L12 Ni$_{3}$Ge in Pm$\bar{3}$m (element: Ni) was studied in r²SCAN, where its average screening-induced shift of the nickel 2p3/2 level equals -0.27 eV.

AlB2-type ThNi$_{2}$ (element: Ni) was studied in r²SCAN, where its average screening-induced shift of the nickel 2p3/2 level equals -0.23 eV.